| crystal | method | remark | result |
|---|---|---|---|
| a-B–Si–Zr–O–N (17.2 at.% B, 12.2 at.% Si, 8.8 at.% Zr, 49.4 at.% O and 12.3 at.% N) | r2SCAN+rVV10 | a learned potential made the glass | longitudinal speed of sound 5.64 km/s; transverse speed of sound 3.07 km/s |
| a-GeTeSe (atomic ratio Ge:Te:Se = 23:29:48) | r2SCAN+rVV10 | a learned potential made the glass | mean Born charge (Ge) 2.48 e; mean Born charge (Se) -1.36 e; mean Born charge (Te) 0.28 e |
| a-Al–La–Ba–O (34.3 at.% Al, 4 at.% La, 2 at.% Ba and 59.6 at.% O) | DFT (r2SCAN) | a learned potential made the glass | static dielectric constant 9.781 |
| amorphous MgAl2O4 | r2SCAN+rVV10 | a learned potential made the glass | Cahill-Pohl minimum thermal conductivity at 300 K 1.4 W/(m K); Cahill-Pohl minimum thermal conductivity at high temperature 1.8 W/(m K); longitudinal speed of sound 7.74 km/s; transverse speed of sound 4.27 km/s |